Simulation summary

r2SCAN+rVV10 run on clean GaN(10-10), etch step *GaCl + Cl2(g) → *GaCl-Cl + Cl (on 1 N) (Cl2 splitting its Cl-Cl bond; once the site has reacted with 1 Cl2), 0.99 nm² supercell (remark: not checked against measurements) finished: energy of adsorption before the reaction step (negative if bound) = -0.82 eV
HSE06 (partly with r2SCAN force constants) + T-matrix run on α-Ge, lithium interstitial, in the q = +1 charge state (remark: not checked against measurements) finished: resonance frequency for phonon scattering = 3.7 THz
r2SCAN+rVV10 run on Mo(110) with half a monolayer of O adsorbed at three-fold hollows in a (2×1) pattern, surface Mo atom (bonded to O and 10 Mo, and to C of the adsorbate; 1.1 Å below the adsorbate-free surface's top heavy atom) beside intact adsorbed butanal, 0.89 nm⁻² coverage finished: Mo–O bond length = 2.06 Å, smallest bond length d(Mo–Mo) = 2.60 Å, maximum bond distance r_max(Mo–Mo) = 3.25 Å, r(Mo_surf–C_ads) = 2.68 Å
r2SCAN on r2SCAN+rVV10 geometries run on β-Si3N4(0001) with 6.0 NH2 and 6.0 NH per nm², Si atom (in C8H11O2Si; bonded to 2 O and C, and to N of the surface) of the adsorbed product of the step N-H* + SiPh(OMe)3 → N-SiPh(OMe)2* + MeOH, coverage 0.67 per nm² (remark: the product may have lower forms) finished: Bader atomic charge q(Si) in the electronic ground state = 3.07 e, Bader charge of Si with the core hole (hole charge included) = 2.91 e, core-hole-induced increase in the adsorbate's Bader electron count (overestimates CT) = 0.31
scalar-relativistic CCSD(T) run on pair of neutral Fe and Nb atoms in vacuum, lowest-energy electronic solution found, vs. two non-interacting atoms (remark: not checked against measurements; less sure, as one determinant describes the pair poorly) finished: pair potential V(r) at r = 1.1 Å = 53.77 eV, pair potential V(r) at r = 1.3 Å = 15.65 eV, pair potential V(r) at r = 1.5 Å = 2.439 eV, pair potential V(r) at r = 1.6 Å = -0.091 eV
B3LYP-D4/C-PCM with no outer waters run on aqueous [Al(C2H3O2)(H2O)5]²⁺, octahedral, singlet, ligand bound by 1 carboxyl O; ligand, in any protonation state: acetate finished: harmonic wavenumber of the highest-frequency mode = 3806 cm^-1
r2SCAN+rVV10 run on α-Al2O3(0001)-supported Ir_3 cluster (bare support), lowest-energy geometry found, no chemical reaction with the support (remark: this method missed its lab check; the flat form isn't level) finished: per-atom dissociation energy of the supported cluster into isolated adatoms = 2.05 eV, energy required to detach a single atom from the cluster onto the bare surface as an isolated adatom = 2.97 eV, formation energy per atom with respect to bulk metal = 3.33 eV, binding energy per atom relative to free atoms (positive = bound) = 4.25 eV
PBEsol + Boltzmann transport with a constant mean free path run on Al1 Pb3 Zr5 in P6_3/mcm, no. 193, at the r2SCAN equilibrium geometry (remark: not checked against measurements) finished: transverse orbital magnetoresistance Δρ/ρ at Bλ = 100 T nm (averaged over three axes) = 4.8 %, transverse orbital magnetoresistance Δρ/ρ at Bλ = 1000 T nm (averaged over three axes) = 90 %, ordinary (orbital) longitudinal magnetoresistance averaged over three axes at a field–mean-free-path product of 100 T nm = 2.2 %, ordinary (orbital) longitudinal magnetoresistance averaged over three axes at a field–mean-free-path product of 1000 T nm = 30 %